Simulation summary

compound	space group	case	theory	cell volume per atom [Å³ per atom]
CoGe$_{3}$Ni$_{5}$	Amm2, No. 38	-	MACE-MPA-0 (machine-learned potential)	11.9
Ni9ZnSb2	I4/mmm	I4/mmm order with 67% unlike pairs	DFT (r2SCAN)	12.0